First-principles data

## GeTe (space group No. 160), cleavage fracture on (0001) planes, polar rhombohedral structure, cut between atomic planes 2.24 Å apart, with Ge outermost on one side and Te on the other
DFT-r2SCAN results
remark: not checked against measurements; may depend on the slab's thickness
unrelaxed work of separation (both surfaces combined): 0.555 J/m^2
unrelaxed work of separation per bond broken: 0.18 eV